[DFT (PBEsol)] InAl2NAs2, (11-20) surface slab, about 8 Å thick (on the ordered crystal's own axes), with P for the outermost As: ionization energy = 5.39 eV
[HSE06 hybrid DFT] WTiO4 (P21212), (100) surface, 4.6 Å film (remark: doubtful: this k-mesh is coarse for a metal): ionization energy = 6.26 eV
[DFT (PBEsol)] Ca2N2I (C2/c), (010) surface, 8.1 Å film: ionization energy = 2.98 eV
[HISS] Ag2SnTe3 (Fdd2), (010) surface, 13.5 Å film: ionization energy = 5.70 eV
[mBEEF] MnPt2Se6, 2D slab: ionization energy = 5.83 eV
[DFT (PBEsol)] BaMgY2O5 (Immm, #71), (100) facet, 5.6 Å film: ionization energy = 3.77 eV
[HSEsol] lithium aluminum diselenide (Pna2_1, #33), (010) facet, 8.3 Å film: ionization energy = 6.91 eV
[HSE06 hybrid DFT] ordered Rb0.5K0.5C (Pnma, #62), (010) facet, 14.3 Å film: ionization energy = 4.29 eV
[HSE06 hybrid DFT] TlCdSbBr6 (P312, #149), (11-20) facet, 10.7 Å film: ionization energy = 7.18 eV
[r2SCAN+D4] RbZnP (P6_3/mmc, #194), (11-20) facet, 4.1 Å film: ionization energy = 3.06 eV
[DFT (PBEsol)] ordered Ga0.4Al0.6P0.2As0.8 (R3m, #160), (11-20) facet, 8.0 Å film: ionization energy = 5.30 eV
[DFT (PBEsol)] Ba4Bi2S (C2/m, #12), (100) facet, 12.3 Å film: ionization energy = 2.32 eV
[SCAN] Bi2Te2Se (P2_1/m, #11), (010) facet, 10.8 Å film (remark: doubtful: the cell's symmetry or starting geometry may have kept it from a lower structure): ionization energy = 5.31 eV
[r2SCAN+SOC] HgZn2O3 (Fdd2, #43), (010) facet, 5.1 Å film: ionization energy = 5.90 eV
[PBEsol+D3(BJ)] Mg2Zn3S4Se (I-4m2), (100) surface, 5.8 Å film: ionization energy = 5.63 eV
[mBEEF] CuRuBr6 (C2/m, #12), 2D slab, 1 layer: ionization energy = 6.83 eV